{"compound": "SiCl2 on the Si-terminated PtSi(011) surface (axes b < a < c)", "method": "r2SCAN+rVV10//rev-vdW-DF2", "remark": "the same calculation in rev-vdW-DF2 missed its lab check on binding energies", "harmonic-oscillator adsorption free energy at 10 Pa, 200 °C [eV]": -1.11, "harmonic-oscillator adsorption free energy at 10 Pa, 300 °C [eV]": -0.85, "harmonic-oscillator adsorption free energy at 10 Pa, 400 °C [eV]": -0.60}
{"compound": "amorphous Si3N4 with surface densities of 4.3 NH2 and 4.3 NH per nm²", "system": "tricarbonyl(1,3-cyclohexadiene)ruthenium adsorbed on a full inhibitor layer of acetylacetone (enol) (bound by Hacac + NH2* → C5H7O2* + NH3; 3.4 per nm²), 1.16 nm² cell", "method": "transition-state theory on ωB97M-V//r2SCAN+rVV10", "remark": "not checked against measurements; one patch of a glass that a learned potential made; the slab has a lower form; with estimated vibrations", "log10[k_des,mol (s⁻¹)] at 150 °C": 11.4, "log10[k_des,mol (s⁻¹)] at 250 °C": 12.7}
{"compound": "bare TiN(100) slab", "system": "phenylphosphonic acid adsorbed, 1.16 nm² cell", "method": "transition-state theory on rev-vdW-DF2//r2SCAN+rVV10", "remark": "not checked against measurements", "Arrhenius activation energy for molecular desorption (250 °C) [eV]": 1.68, "log10[k_des,mol (s⁻¹)] at 150 °C": 0.3, "log10[k_des,mol (s⁻¹)] at 250 °C": 4.2, "log10[k_des,mol (s⁻¹)] at 350 °C": 6.7, "log10[k_des,mol (s⁻¹)] at 450 °C": 8.6}
{"compound": "bare Cu(111)", "system": "reaction Hf(NEtMe)4 → C12H31HfN4* + H* (by C-H scission; Hf(NEtMe)4 = tetrakis(ethylmethylamido)hafnium) at a full inhibitor layer of acetylacetone (enol) (bound by Hacac → C5H7O2* + ½ H2; 2.7 per nm²), less one molecule per cell,, 1.48 nm² cell, gas at 10 Pa", "method": "transition-state theory on optB88-vdW//r2SCAN+rVV10", "remark": "not checked against measurements; from a constrained structure, not a true saddle; the inhibitors move aside, over an unknown barrier; with estimated vibrations", "log10 of the first-order rate constant for reaction of the adsorbed species, in s⁻¹, at 250 °C": 2.8}
{"compound": "MoSi2", "system": "ledge along [1-10] on the (110)-oriented surface, C11b structure, unreconstructed, one layer high, from the vicinal (1 1 -1) surface with terraces 7.8 Å wide, second lowest-energy edge termination in PBEsol at midway chemical potentials, whose least coordinated atom is Si with 5 neighbours, stoichiometric", "method": "r2SCAN+rVV10 on rescaled PBEsol geometries", "remark": "this method missed its lab check", "step formation energy E_step per unit cell along the step [meV]": 693, "formation energy per unit length of step edge [meV/Å]": 153.2}
{"compound": "silanol-terminated SiO2 (α-cristobalite, (101) face) with 4.9 single ≡Si–OH sites per nm²", "system": "C atom (in CH3; bonded to 3 H, and to Si of the surface) of reacted GaMe (split into GaHO (with OH from the slab, with no bond to the surface) and CH3 (on Si)), coverage 0.61 per nm²", "method": "HSE06 ΔSCF on r2SCAN+rVV10 geometries", "remark": "not checked against measurements; other products may be lower", "core-level C 1s binding-energy shift (relative to C bonded to 3 H and Ga in gaseous GaMe) [eV]": 0.53}
{"compound": "dication [Sn(C2H3N3)(H2O)3]²⁺ in water", "system": "distorted seesaw, singlet, ligand bound by 1 ring N, protonated at ring N; ligand, in any protonation state: 1,2,4-triazole", "method": "ωB97M-V/SMD//B3LYP-D4 with no outer waters", "net atomic charge of tin from intrinsic atomic orbitals [e]": 1.23, "intrinsic atomic orbital charge on the 1,2,4-triazole ligand [e]": 0.28, "average intrinsic atomic orbital (IAO) charge per coordinated water molecule [e]": 0.16, "partial charge on the most positive H atom from intrinsic atomic orbital analysis [e]": 0.445}
{"compound": "the gas-phase dissociative electron attachment e⁻ + SiF4(PMe3) → SiF3(PMe3)⁻ (as loosely held pieces) + F", "method": "ωB97M-V//ωB97X-D3(BJ)", "remark": "not checked against measurements", "thermochemical threshold E_th(0 K) [eV]": 4.31}
{"compound": "interstitial H2 in an amorphous In–Ga–Zn oxide with atomic ratio In:Ga:Zn = 2:1:1", "system": "mean over sites beside voids", "method": "HSE06 + transition-state theory with r2SCAN prefactors", "remark": "a learned potential made the glass; not checked against measurements", "log₁₀(k/s⁻¹) of the lowest-barrier H2 migration hop at 100 °C, q = 0": -0.7, "log₁₀(k/s⁻¹) of the lowest-barrier H2 migration hop at 250 °C, q = 0": 3.1, "log₁₀(k/s⁻¹) of the lowest-barrier H2 migration hop at 400 °C, q = 0": 5.2}
{"compound": "InGaZnO4 in a low-density amorphous state at 5.24 g/cm³", "system": "O atom (bonded to 3 In and 1 Zn; 3.00 Å from the defect) at an O vacancy (charge 0; the missing O was bonded to 1 In, 1 Ga and 1 Zn; nearest metals In at 1.4 Å, Ga at 1.4 Å, Zn at 2.6 Å, Zn at 3.4 Å and Zn at 3.5 Å)", "method": "r²SCAN", "remark": "not checked against measurements; a learned potential made the glass; with the core hole its sign may differ", "ΔE_B(O 1s, initial state) with respect to the pristine-film O average [eV]": 0.19, "defect-induced initial-state shift in the O 1s binding energy of the same atom [eV]": -0.05}
{"compound": "the reaction Mo(HN(CH3)2)(NH)* → Mo(NH)* + HN(CH3)2* on Mo/N-terminated β-Mo2N(001)", "method": "harmonic transition-state theory on r2SCAN+rVV10//rev-vdW-DF2", "remark": "the same calculation in rev-vdW-DF2 missed its lab check on barriers; the program warned about an electronic state", "log10 of the reverse rate constant in s⁻¹ at 300 °C, per site at unit coverages": 5.4}
{"compound": "Co adatom on free-standing phosphorene", "method": "HSE06", "remark": "the same atoms are lower as another defect; such sites, shapes and spins missed their lab check", "total spin magnetization for charge state +1 [μ_B]": 2, "minimum Co–P distance for defect charge +1 [Å]": 2.26, "vertical height of Co above the outermost atomic layer of the monolayer, charge state +1 [Å]": 1.20, "Bader charge of the Co atom in charge state +1 [e]": 0.54, "total spin magnetization for charge state 0 [μ_B]": 3, "minimum Co–P distance for defect charge 0 [Å]": 2.24}
{"compound": "gas-phase dissociative ionization e⁻ + CuCp(CO) → Cu(CO)⁺ + Cp + 2 e⁻", "method": "r2SCAN-D4//ωB97X-D3(BJ)", "remark": "not checked against measurements", "thermochemical threshold E_th(0 K) [eV]": 10.96}
{"compound": "F–Si pair (neutral atoms, isolated)", "system": "lowest electronic state found, positive if the Si end is positive", "method": "scalar-relativistic r2SCAN", "permanent dipole moment (PDM) at R = 0.1 Å [D]": 3.67, "permanent dipole moment (PDM) at R = 0.125 Å [D]": 3.38, "permanent dipole moment (PDM) at R = 0.15 Å [D]": -1.91, "permanent dipole moment (PDM) at R = 0.2 Å [D]": -2.30, "permanent dipole moment (PDM) at R = 0.25 Å [D]": -2.87, "permanent dipole moment (PDM) at R = 0.3 Å [D]": -3.45}
{"compound": "the gas-phase reaction BiH2(NEtMe) → BiH2 + NEtMe", "method": "a collision-limit estimate on ωB97M-V//PBE0-D3(BJ)", "remark": "not checked against measurements", "log10(k∞,max/s⁻¹) at 200 °C": 1.4, "log10(k∞,max/s⁻¹) at 300 °C": 4.3, "log10(k∞,max/s⁻¹) at 400 °C": 6.4}
{"compound": "Be", "space_group": "P63/mmc", "system": "cleavage on the (10-11) plane, cut between atomic planes 1.43 Å apart", "method": "r²SCAN", "traction at a rigid opening displacement of 0.15 Å [GPa]": 18.6, "traction at a rigid opening displacement of 0.3 Å [GPa]": 29.9, "traction at a rigid opening displacement of 0.45 Å [GPa]": 35.6, "traction at a rigid opening displacement of 0.6 Å [GPa]": 37.8, "traction at a rigid opening displacement of 0.8 Å [GPa]": 34.3, "traction at a rigid opening displacement of 1.05 Å [GPa]": 21.5}
{"compound": "amorphous indium zinc oxide with an atomic In:Zn ratio of 1:5", "system": "defect-free, quenched sample 1", "method": "r2SCAN ΔSCF", "remark": "such values missed their lab check; a learned potential made the glass", "shift in the average binding-energy separation (O 1s minus In 3d) with respect to crystalline In2O3 [eV]": -0.05, "shift in the average binding-energy separation (O 1s minus Zn 2p) with respect to crystalline ZnO [eV]": -0.37}
{"compound": "gaseous SiMe3(CH2tBu)", "system": "name: trimethyl(neopentyl)silane", "method": "PBE0-D3(BJ)//ωB97X-D3(BJ)", "remark": "not checked against measurements", "IP_vert [eV]": 9.41, "adiabatic ionization energy [eV]": 8.50}
{"compound": "the gas-phase reaction SiH3Cl + H2O → SiH2Cl(OH) + H2", "method": "ωB97M(2)//PBE0-D3(BJ)", "remark": "not checked against measurements; the barrier from the reactants' complex may be much higher", "one-step activation enthalpy at 298 K relative to the separated reactants [kJ mol⁻¹]": 134.9}
{"compound": "gaseous Cu(acac)2", "system": "10 Pa in 100 Pa of N2, acac: acetylacetonate", "method": "unimolecular rate theory on r2SCAN-D4//PBE0-D3(BJ)", "remark": "the same calculation in ωB97M-V missed its lab check on main-group rates", "log10 of an upper bound on the total one-step unimolecular decomposition rate in s⁻¹ at 100 °C": -14.8, "log10 of an upper bound on the total one-step unimolecular decomposition rate in s⁻¹ at 200 °C": -8.2, "log10 of an upper bound on the total one-step unimolecular decomposition rate in s⁻¹ at 300 °C": -4.2, "log10 of an upper bound on the total one-step unimolecular decomposition rate in s⁻¹ at 400 °C": -1.4, "lower bound on the temperature at which the total one-step unimolecular decomposition rate reaches 0.01 s⁻¹ [°C]": 375}
{"compound": "In/Ta co-doped orthorhombic Pbcn Hf0.5Zr0.5O2 with 12.5% In and 12.5% Ta on the cation sites", "system": "stress-free, one quasi-random Hf12Zr12In4Ta4O64 cell", "method": "r2SCAN+rVV10", "In effective coordination number": 5.8, "average length of bonds to In [Å]": 2.150, "Hf effective coordination number": 5.8, "average length of bonds to Hf [Å]": 2.079, "Zr effective coordination number": 5.7, "average length of bonds to Zr [Å]": 2.092}
{"compound": "Si0.5Ge0.5(100)-(2×1), with one H on each dimer atom", "system": "etch step (*Si)GeF3 + HF(g) + H2O(g) → *SiH + GeF4(g) + H2O(g) (HF breaking the last Ge-Si back bond, with H2O as the proton's relay; once the site has reacted with 2 HF), at a site where one Ge atom starts bonded to F at 1.72, F at 1.74, F at 1.74, Si at 2.39 Å, 1.22 nm² cell", "method": "ωB97M-V//r2SCAN+rVV10", "remark": "r2SCAN+rVV10 missed its lab check on barriers; one random arrangement of the alloy", "E_a from the adsorbed state [eV]": 2.38, "ΔE_TS (relative to the separated reactants) [eV]": 1.58, "barrier for the reverse step, starting from the adsorbed products [eV]": 1.25}
{"compound": "gaseous Ir(thd)(CO)2", "system": "name: dicarbonyl(2,2,6,6-tetramethyl-3,5-heptanedionato)iridium", "method": "ωB97M-V without VV10//ωB97X-D3(BJ)", "remark": "not checked against measurements", "orientationally averaged static electronic polarizability [Å^3]": 31.6}
{"compound": "aqueous cleavage of the Si-P bond of SiH2(OH)-PH2 (a cluster model of phosphorus-doped silicon) by HF", "system": "3 further explicit waters, etchant at 1 mol/L, an alternative to the lowest path found, associative path", "method": "r2SCAN-D4/SMD//B3LYP-D4", "remark": "this method missed its lab check", "effective activation Gibbs energy at 25 °C (maximum rise above the lowest preceding minimum, reactants included) [kJ mol⁻¹]": 49.7}